Simulation summary

| Formula | Symmetry | Theory | Shear modulus [GPa] | Young's modulus [GPa] | Poisson ratio | Density [g/cm³] | Hydrostatic bulk modulus [GPa] | Universal anisotropy index |
|---|---|---|---|---|---|---|---|---|
| WCrSi4 | P4/mmm | r2SCAN | 199 | 460 | 0.16 | 7.66 | 221 | 0.13 |
| V2PdPt3 | Pmm2 | r2SCAN | 107 | 276 | 0.29 | 15.1 | 223 | 0.89 |
| V₂CrMn₃ | #123 | r2SCAN | 86.3 | 198 | 0.15 | 6.45 | 93.3 | 0.00 |
| BaPr2NiO5 | Immm | r2SCAN+U | 59.8 | 155 | 0.30 | 6.79 | 127 | 0.73 |
| Mo3NiPtN | P213 | r2SCAN | 148 | 383 | 0.29 | 12.1 | 305 | 0.03 |
| TiRuRhZn | P4mm | r2SCAN | 89.8 | 236 | 0.31 | 9.48 | 211 | 0.06 |
| CoNi2Ir | P2/m | r2SCAN | 121 | 312 | 0.29 | 13 | 245 | 0.74 |
| Ba₃TiS₅ | #140 | r2SCAN+rVV10 | 26.4 | 66.1 | 0.25 | 4.19 | 44.0 | 0.39 |
| BaCa₂(PO₄)₂ | #148 | r2SCAN | 34.0 | 90.3 | 0.33 | 4.15 | 88.3 | 2.9 |
| Cs₃ReO₅ | #63 | r2SCAN | 14.7 | 38.2 | 0.30 | 5.66 | 31.2 | 0.28 |
| Mg₇Zn₂ | #164 | r2SCAN | 13.2 | 36.1 | 0.36 | 2.75 | 44.4 | 3.9 |
| Sc₅PSe₄ | #87 | r2SCAN | 50.0 | 125 | 0.25 | 4.71 | 83.5 | 0.52 |
| C₁₀H₁₂CdN₁₀O₁₂ | #2 | r2SCAN+rVV10 | 8.6 | 23.1 | 0.35 | 2.27 | 18.3 | 16 |
| ScFe₂GaC | #63 | r2SCAN | 52.6 | 140 | 0.33 | 6.02 | 134 | 0.99 |
| MgNiPtO₄ | #74 | r2SCAN+U | 57.1 | 154 | 0.35 | 7.33 | 167 | 0.63 |
| ScSiSe₃ | #148 | r2SCAN+rVV10 | 20.4 | 50.5 | 0.24 | 4.24 | 26.6 | 3.7 |
| In4SnTe7 | Pmn21 | r2SCAN+rVV10 | 9.0 | 23.2 | 0.28 | 5.40 | 17.9 | 0.87 |
| Nb₂RuAl₃ | #194 | r2SCAN | 99.0 | 251 | 0.27 | 6.59 | 179 | 0.10 |
| CuInSn | #216 | r2SCAN | 27.0 | 72.1 | 0.33 | 7.71 | 72.6 | 0.03 |
| Ti2VSe4 | C2/m | r2SCAN | 47.7 | 116 | 0.21 | 5.49 | 67.4 | 0.19 |
| FeAu | P4/mmm | r2SCAN | 49.6 | 135 | 0.36 | 13.9 | 159 | 0.50 |
| C₁₁H₁₂ClN₃O | #2 | r2SCAN+rVV10 | 6.4 | 16.8 | 0.32 | 1.53 | 14.2 | 4.6 |
| PtAg₂Au₉ | #123 | r2SCAN | 26.6 | 75.3 | 0.42 | 17.5 | 151 | 0.97 |
| Ba₂MgAg₃In₄ | #115 | r2SCAN | 15.6 | 41.9 | 0.35 | 6.53 | 45.0 | 0.69 |